Computed values

When Li2RhIn in F-43m, no. 216 (r2SCAN structure) is calculated with r²SCAN + Boltzmann transport with a constant mean free path (remark: this method missed its lab check; the mean Hall coefficient's sign depends on the scattering that is assumed; the bands' parts of the mean Hall coefficient nearly cancel, so unequal scattering could change even its sign), the ordinary Hall coefficient R_0 in the weak-field limit at 295 K (negative for electron-like carriers) is -0.366 ×10⁻¹⁰ m³/C.
When one F atom captured by the N monovacancy in TiAlN2 in I4_1/amd, no. 141 (F next to 3 Al and 3 Ti, including the vacancy's formation, F taken from HF with release of H2, removed N referred to the pure element) is calculated with r²SCAN+rVV10 on rescaled r²SCAN geometries (remark: not checked against measurements), the solution energy without ZPE correction is 3.09 eV and the solution energy including r2SCAN zero-point energy is 3.03 eV.
We ran HSE06 on r²SCAN geometries on an O atom (bonded to 1 Ga and 3 Zn; 2.90 Å from the defect) at an O vacancy holding one H (charge +1; as H on metal; the missing O was bonded to 1 In and 3 Zn; nearest metals Zn at 1.7 Å, Zn at 1.9 Å, In at 2.2 Å, Zn at 2.5 Å and Ga at 3.6 Å) in amorphous In-Ga-Zn oxide (In:Ga:Zn = 1:1:4) (remark: such values missed their lab check; a learned potential made the glass) and found that its ¹⁷O quadrupole coupling constant (C_Q) is -3.34 MHz.
When a (011)-oriented Ni2Si surface in Pnma, no. 62 (outer planes as cut: Si2/Ni2/Ni2/Ni2 at depths of 0.0/0.2/1.0/1.4 Å, axes: 5.0 × 3.7 × 7.0 Å) is calculated with RPBE//rev-vdW-DF2 (remark: not checked against measurements), the surface energy is 1.87 J/m^2.